## CaTaSbO₆ (F-43m)
LDA+U results
conduction-band effective mass: 0.38 m0

## AlB₂N₃ (Cmc2₁), at 8 GPa
AM05 results
conduction-band effective mass: 0.87 m0

## Ge₈SSe₄Te₃ (Pm), +4.5% uniaxial strain along [010]
r2SCAN meta-GGA results
conduction-band effective mass: 0.34 m0

## Cd₂Sc₂InGaO₈ (C2/m)
SCAN results
conduction-band effective mass: 0.27 m0

## GeZrO₄ (P2₁/m), +1% uniaxial strain along [010]
GGA-PBEsol results
conduction-band effective mass: 1.25 m0

## AgH₄AsO₄ (P2/m)
DFT-LDA results
conduction-band effective mass: 0.61 m0

## chalcopyrite magnesium silicon phosphide (I-42d)
GGA-PBE results
conduction-band effective mass: 0.36 m0

## thortveitite-type In2Ge2O7 (C2/m), +1.2% uniaxial strain along [001]
PBE+D3 results
conduction-band effective mass: 0.24 m0

## InGa₂AlSb₄ (indium gallium aluminum antimonide) (Pmm2)
r2SCAN meta-GGA results
conduction-band effective mass: 0.04 m0

## RbLaHf₂S₆ (rubidium lanthanum hafnium sulfide) (P4/mmm)
AM05 results
conduction-band effective mass: 0.24 m0

## GeSi₅N₈ (I-4), +2% biaxial strain in the (110) plane
GFN1-xTB (tight binding) results
conduction-band effective mass: 0.84 m0

## Zn7S6Se (Imm2), -0.5% biaxial strain in the (001) plane
GGA-PBEsol results
conduction-band effective mass: 0.16 m0